La8SnSb3Te4 (#166), neutral tellurium vacancy defect (v_Te) (site 1 of 2), 32-atom cell by DFT (r2SCAN) => electronic DOS in a window of about ±0.4 eV centered on the Fermi energy 0.492 states/eV per atom
GdCu2Ge2 (I4/mmm), (100) surface, 8.1 Å film by HSE03 => calculated bandgap energy 0.00 eV
In3Al3PSb5 (P3m1), neutral In-on-Al antisite (site 3 of 3), 36-atom cell by SOGGA => calculated energy of the lowest unoccupied state relative to the highest occupied state 0.000 eV
CaIn2O4 (calcium indium oxide) (#63), phosphorus-for-oxygen substitution (P_O) (next to 2 Ca and 3 In), 1 in 16 by r²SCAN+D3(BJ)-ATM (remark: doubtful: it includes the strain energy of another functional's geometry) => ΔE_sub 6.56 eV
RaBiO2I (Cmcm) by PET-MAD-S 1.6 (machine-learned potential) => K0 34 GPa
SrAg2Zn (R-3m), (11-20) surface, 4.5 Å film by PET-OMat-S (machine-learned potential) => specific surface energy 0.59 J/m^2
ScOBr (scandium oxide bromide) (#59), sheet, 1 layer by rVV10 => electron affinity χ 4.12 eV
Sc6Al2O (111) surface (#225), 20.2 Å film by r²SCAN+rVV10 => electronic DOS in a window of about ±0.2 eV centered on the Fermi energy 1.081 states/eV per atom